At the r²SCAN level, trigonal HfZrN [P3m1, no. 156] shows a K of 166 GPa.
According to r²SCAN, monoclinic TlIn(CO3)2 [C2/c, no. 15] has a K of 48.8 GPa.
At the r2SCAN+rVV10 level, C11H11CuNO7 [P-1] shows a K of 16.7 GPa.
According to r²SCAN, Hg2Te2O7 [C2/c] has a K of 84.1 GPa.
According to r²SCAN, trigonal LaMgAuP2 [P3m1, no. 156] has a K of 77.8 GPa.
According to r²SCAN, tetragonal Ti4MnPd [P4/mmm, no. 123] has a K of 100 GPa.
At the r²SCAN level, cubic Ba12SrAg6 [Im-3, no. 204] shows a K of 11.4 GPa.
According to r²SCAN, tetragonal Pd9CuAu2 [P4/mmm, no. 123] has a K of 176 GPa.
According to r²SCAN, tetragonal La6AlBi [P4/mmm, no. 123] has a K of 41.3 GPa.
According to r²SCAN, tetragonal CeNi2Ge2 [I4/mmm, no. 139] has a K of 111 GPa.
According to r2SCAN+rVV10, rhombohedral BaSrZn2 [R3m, no. 160] has a K of 15.4 GPa.
According to r2SCAN+rVV10, triclinic C7H7Ag2BrO8S [P-1, no. 2] has a K of 23.2 GPa.
According to r2SCAN+rVV10, orthorhombic Sr4BiSbN [Cmcm, no. 63] has a K of 41.3 GPa.
At the r²SCAN level, hexagonal Ba2Sr3Al6 [P-6m2, no. 187] shows a K of 33.4 GPa.
At the r²SCAN level, K2LaAcO4 [P2/m] shows a K of 62.3 GPa.
At the r2SCAN+rVV10 level, orthorhombic Pr3RuCl3 [Pnma, no. 62] shows a K of 44.4 GPa.
According to r²SCAN, trigonal V2W [P-3m1, no. 164] has a K of 219 GPa.
At the r²SCAN level, orthorhombic cesium hydroxide (CsOH) [Pnma, no. 62] shows a K of 21.7 GPa.
At the r²SCAN level, tetragonal CaLa3In4 [P4/mmm, no. 123] shows a K of 46.1 GPa.
According to r²SCAN, monoclinic AgIn(SeO4)2 [C2/m, no. 12] has a K of 28.8 GPa.
According to r²SCAN, triclinic Ba3(PSe4)(PO4) [P-1, no. 2] has a K of 34.8 GPa.
At the r²SCAN level, rhombohedral CaLa2Rh [R3m, no. 160] shows a K of 21.7 GPa.
According to r²SCAN, monoclinic KPbB5O9 [P2_1/c, no. 14] has a K of 26.1 GPa.
At the r²SCAN level, monoclinic Sc4FeIn [C2/c, no. 15] shows a K of 55.6 GPa.